At the r2SCAN+rVV10 level, 2-atom Re cluster on α-cristobalite SiO₂(101) with 4.9 F per 100 Å² (unreacted adsorbed state) (remark: this method missed its lab check; may include a change of the surface itself; rests on an intact structure that is metastable against reacting with the surface) shows an energy of the heaped or upright form relative to the flat-lying form of -0.08 eV.

At the HSE06 level, Al on Hf's site next to Ta on Hf's site in monoclinic HfO2 [P21/c] (in its lowest form at each charge) (remark: the supercell may bias an open shell's anisotropy; not checked against measurements) shows a change in defect formation energy at -1.5% volumetric strain under hydrostatic deformation, charge state -1, Fermi level at the VBM of -105 meV, a change in defect formation energy at +1.5% volumetric strain under hydrostatic deformation, charge state -1, Fermi level at the VBM of 127 meV, a ΔE_form (-2% biaxial strain, (001) plane, q = -1, EF at VBM) of -436 meV, a ΔE_form (+2% biaxial strain, (001) plane, q = -1, EF at VBM) of 373 meV, a strain-induced shift in formation energy for charge state q = -1 with EF at the valence band maximum, uniaxial stress along [100], ε = -1% of -2 meV and a strain-induced shift in formation energy for charge state q = -1 with EF at the valence band maximum, uniaxial stress along [100], ε = +1% of 8 meV.

According to HSE06 on r2SCAN geometries, a Zn atom (bonded to 5 O at 1.96 to 2.17 Å) in amorphous phase of In-Ga-Zn-O with 2:1:2 cation stoichiometry (defect-free quenched configuration #7) (remark: such values missed their lab check; a learned potential made the glass) has an electric quadrupole interaction constant C_Q(⁶⁷Zn) of -8.6 MHz.

At the r2SCAN+rVV10//rev-vdW-DF2 level, adsorbed WOCl₄ on tetragonal WSi₂(112) (Si termination, 12.1 O/nm² preadsorbed) (lateral cell area: 1.24 nm²) (remark: may include a further rebuilding of the surface; a rough estimate, and no saddle) shows a penetration barrier through the adlayer, relative to the gas-phase molecule of 1.23 eV.

According to r2SCAN+rVV10, the reaction SnH3* + H* → SnH2* + H2(g) (elimination from an adsorbed fragment; the group's H leaves with the other site's H) at the two atoms of one dimer (Si-SnH3 and Si-H) on (001)-oriented Si with an otherwise H-saturated 2×1 surface reconstruction (lateral cell size 2.36 nm²) (remark: not checked against measurements; a state may be no true minimum; the path's product lies well above the lowest) has a reaction energy with the products still adsorbed of 1.99 eV and an energy change on desorption of the product molecule (adsorbed → gas) of 0.03 eV.

According to DLPNO-CCSD(T)/CBS//B3LYP-D4 plus ωB97M-V/SMD solvation, NH₂OH + SiH₂(OH)(PH₂) → SiH₂(OH)(ONH₂) + PH₃ (in water) (1 M undissociated species in pure water, implicit solvent only) (remark: checked against only a few measurements) has a reaction free energy at 25 °C of -75.3 kJ mol⁻¹.

At the LAK on r2SCAN geometries level, an O atom (bonded to 1 In and 3 Zn; 2.67 Å from the defect) at an O vacancy holding two H (charge 0; as two H on metals; the missing O was bonded to 1 In and 3 Zn; nearest metals Zn at 1.9 Å, Zn at 2.0 Å, In at 2.1 Å, Zn at 2.7 Å and Zn at 2.9 Å) in indium zinc oxide (amorphous, 1 In per 2 Zn) (remark: such values missed their lab check; a learned potential made the glass) shows a NQCC C_Q for ¹⁷O of -2.30 MHz.

At the PBEsol + non-self-consistent spin-orbit coupling on rescaled r2SCAN geometries level, an isolated 0.81 nm thick (112) slab of Pt₂Si [I4/mmm, #139] (4 atomic layers thick, [11-1] transport direction, T = 300 K) (remark: not checked against measurements) shows a ballistic conductance per unit width for a Fermi level shift of -0.2 eV of 7.76 G₀/nm, a ballistic conductance per unit width for a Fermi level shift of -0.1 eV of 8.66 G₀/nm, a ballistic conductance per unit width for a Fermi level shift of +0.1 eV of 7.08 G₀/nm and a ballistic conductance per unit width for a Fermi level shift of +0.2 eV of 6.77 G₀/nm.

According to r2SCAN with HSE06 band edges, Re on Zr's site in HfZrO4 [P-1] (an ordered alloy) (remark: spin-orbit coupling matters here, and is left out; less sure for a partly filled d or f shell; the host's gap may be too narrow) has a charge-state transition level (3+/2+) referenced to the VBM of 1.36 eV, a charge-state transition level (3+/2+) under the CBM of 4.01 eV, a charge-state transition level (2+/1+) referenced to the VBM of 1.90 eV, a charge-state transition level (2+/1+) under the CBM of 3.48 eV, a charge-state transition level (1+/0) referenced to the VBM of 3.00 eV and a charge-state transition level (1+/0) under the CBM of 2.38 eV.

At the RPBE//rev-vdW-DF2 level, SiHCl3 adsorbed on Si-terminated NbSi2(10-12) precovered with 7.8 CH3 per nm² (1.53 nm² cell) (remark: the same calculation in rev-vdW-DF2 missed its lab check on clean surfaces; the surface itself rearranges; an adsorbed state may be short-lived; may include a further rebuilding of the surface) shows a change in adsorption energy relative to the clean surface (positive = weaker binding) of -0.02 eV.

At the DD-r2SCAN level, the Li(Ga)–Fᵢ complex in wurtzite GaN [P6₃mc, #186] (μ_tot(q = +1) = 0 μB, μ_tot(q = 0) = 1 μB) (remark: the same atoms are lower as another defect; the spin is unsure; may be a broken-symmetry spin state; the carrier's state changes on the way, so the curve is extrapolated; from an extrapolated curve; such barriers missed their lab check, and real ones can be far lower) shows an electron capture barrier Eb (classical, CCD, initial charge state q = +1) of 2.16 eV and a Marcus-theory energy barrier to electron capture, initial charge +1 of 1.44 eV.

According to HSE06, Be on Zr's site in monoclinic ZrO2 [P21/c] (net spin 0 μB at charge 0 and 1 μB at charge -1, in a metastable form at charge 0) (remark: it has rearranged away from the named sites; the same atoms are lower as another defect; one charge is never the lowest (negative U)) has a mass-weighted displacement ΔQ between charge states 0 and -1 of 3.98 amu^½ Å and a maximum displacement of any atom between the q = 0 and q = -1 geometries of 0.53 angstrom.

At the HSE06 on r2SCAN geometries level, a Ga atom (bonded to 4 O; to 5 O without the defect; 3.43 Å from the defect) at interstitial H (charge -1; as a hydroxyl; nearest metals Ga at 2.4 Å, In at 2.8 Å, In at 3.0 Å, In at 3.2 Å and Ga at 3.2 Å) in amorphous In-Ga-Zn oxide (In:Ga:Zn = 3:2:1) (remark: such values missed their lab check; a learned potential made the glass; it may ionize in a larger cell; metals trap two of the electrons, and in HSE06 such forms are almost never as stable as charge +1; includes a lasting rearrangement of the glass) shows a C_Q (e²qQ/h) of ⁷¹Ga of 20.0 MHz.

According to optB88-vdW//rev-vdW-DF2, the reaction MoH2Cp2* → MoHCp2* + H* on Mo(110) precovered with 11.4 O per nm² (lateral cell area: 1.75 nm²) (remark: the same calculation in rev-vdW-DF2 missed its lab check on clean surfaces' barriers; the layer has a lower arrangement that the search missed; the barrier may be far too high, as the path may not begin at the reactant's lowest pose; the layer rearranges into a higher form than its reference, and a lower one may exist; only an estimate, as no saddle converged) has a saddle-point energy with respect to the gaseous reactant of -1.38 eV and a change in transition-state energy from the clean surface, with both energies relative to the gas of 2.90 eV.

At the r2SCAN level, a native O atom near the interface of Si₄O₅N₂ on Si(001) (0.6 Å into the Si from interface 2, total charge +1, reaction: H in a bond of the channel → H on the interface's O) (remark: one path at one site in one model; an end point may not be fully relaxed; the reactants have a lower arrangement; only H's modes are counted; not checked against measurements) shows a ZPE correction to the forward barrier (H) of -0.091 eV, a ZPE correction to the forward barrier (D) of -0.064 eV, a ZPE correction to the reverse activation energy (H) of -0.168 eV, a zero-point correction to the reverse barrier with deuterium of -0.119 eV, a ΔE_ZPE (reaction, H) of 0.076 eV and a ZPE(final state) − ZPE(initial state), D isotope of 0.054 eV.

According to r2SCAN, an In atom (bonded to 5 O; 2.90 Å from the defect) at interstitial H (charge +1; as a hydroxyl; nearest metals In at 2.4 Å, In at 2.4 Å, In at 2.8 Å, In at 2.9 Å and In at 2.9 Å) in indium gallium oxide (amorphous, 3 In per 1 Ga) (remark: not checked against measurements; a learned potential made the glass; without the cell's charged background, about 0.2 eV higher per unit of positive charge; with the core hole its sign may differ) has an initial-state In 1s core-level shift (CLS) from the mean In binding energy in the defect-free film of 0.37 eV and an initial-state chemical shift of the In 1s XPS binding energy from the same atom's defect-free value of 0.26 eV.

According to HSE06 on r2SCAN geometries, Zn₂SnO₄ (P₄₁₂₂) with 6.25% of the Zn sites occupied by Si (1.5×10²¹ cm⁻³) (periodically repeated neutral dopants, site with 4 O neighbors and point symmetry 2, r2SCAN lattice constants of the pristine host, no SOC) (remark: not checked against measurements; another form is close in energy, and other methods may prefer it) has a Fermi level relative to the conduction band minimum in the rigid-band model of the undoped host with the same number of electrons of 1.938 eV and a rigid-band DOS at EF of the host at the same n-type carrier concentration of 3.4e+21 per eV per cm³.

At the r2SCAN level, a Zn atom (with a share of the trapped electrons; neighbours O at 1.93, 1.94 and 2.15 Å; nearest metal In at 2.64 Å; 1.76 Å from the defect) at an O vacancy with one H 3.6 Å away (charge -1; as H on metal; the missing O was bonded to 2 In, 1 Ga and 1 Zn; the metals nearest to the vacant site are Zn at 1.8 Å, In at 1.8 Å, Zn at 2.5 Å, In at 2.7 Å and In at 3.5 Å) in amorphous In-Ga-Zn oxide (In:Ga:Zn = 4:1:1) (remark: not checked against measurements; a learned potential made the glass; it may ionize in a larger cell; metals trap two of the electrons, and in HSE06 such forms are almost never as stable as charge +1; without the cell's charged background, about 0.2 eV higher per unit of positive charge; with the core hole its sign may differ) shows an initial-state Zn 1s core-level shift (CLS) from the mean Zn binding energy in the defect-free film of 0.55 eV and an initial-state chemical shift of the Zn 1s XPS binding energy from the same atom's defect-free value of 0.20 eV.

According to HISS, interstitial O near the Al₂O₃/GaN(0001) interface (0.2 Å into the amorphous Al2O3 from interface 2, the N face, (000-1), of GaN against Al2O3, bonded to 3 Al at charge 0, bonded to 4 Al at charge -2) (remark: one site in one model; shallow levels aren't counted; the defect moves or rebonds away from this site; its depth differs with its charge) has a charge state with minimum formation energy at the GaN VBM of 0.00 e and a stable charge state for the Fermi level at the GaN conduction band minimum of -2 e.

At the r2SCAN level, a Zn atom (bonded to 4 O; 2.72 Å from the defect) at an O vacancy holding two H (charge +2; as one H on metal and a hydroxyl; the missing O was bonded to 4 Zn; nearest metals Zn at 1.9 Å, Zn at 2.0 Å, Zn at 2.2 Å, Zn at 2.4 Å and Zn at 2.7 Å) in indium zinc oxide (amorphous, 1 In per 5 Zn) (remark: such values missed their lab check; a learned potential made the glass) shows an electric quadrupole interaction constant C_Q(⁶⁷Zn) of 9.5 MHz and a η (EFG) of 0.59.

At the r2SCAN+rVV10 level, the band of the C-O stretch of O bonded to C and two W (one mode per cell) at the reacting site after the step Ru(dmbd)(CO)3 → Ru(dmbd)(CO)2* + CO* (dmbd = 2,3-dimethylbutadiene) on clean W(110) (A_cell = 1.1 nm²) (remark: such values missed their lab check in r2SCAN+rVV10; the product may have lower forms) shows a band position (harmonic approximation) of 1090 1/cm and an ω_harm (D in place of H) of 1089 1/cm.

According to PBEsol, the C(S)–W(Mo) complex in 2H-MoS₂ (2H phase, experimental lattice parameters, -1 charge state, Cs symmetry) has a bond length r(C–W) in the defect centre of 2.033 angstrom.

According to r2SCAN, KTaO₃ [Pm-3m, #221] (cubic perovskite, uniaxial tension along [111], lateral stresses relaxed) (remark: run without spin, though a magnetic state lies lower at the highest stress; past the first instability in r2SCAN) has an ε_trans (⊥ load, ⊥ [1-10]) at ε_axial = +30% of -5.7 %, an ε_trans (⊥ load, ⊥ [1-10]) at ε_axial = +32.5% of -5.9 %, an ε_trans (⊥ load, ⊥ [1-10]) at ε_axial = +35% of -6.0 %, an ε_trans (⊥ load, ⊥ [1-10]) at ε_axial = +37.5% of -6.2 %, an ε_trans (⊥ load, ⊥ [1-10]) at ε_axial = +40% of -6.3 % and an ε_trans (⊥ load, ⊥ [1-10]) at ε_axial = +42.5% of -6.3 %.

According to LC-ωPBE-D3(BJ)/SMD//B3LYP-D4, the aqueous cleavage of the Ge-Si bond of GeH2F-SiH3 (a cluster model of SiGe) by HF (3 further explicit waters, etchant at 1 mol/L, direct path with no adduct) (remark: this method missed its lab check; ωB97M-V's barriers for Ge and SiGe are far above those from measured etch rates) has a ΔG‡(25 °C, largest rise from reactants or any earlier minimum) of 169.3 kJ mol⁻¹ and a log10(k_Eyring/s⁻¹) per bond at 25 °C with 1 mol/L etchant of -16.9.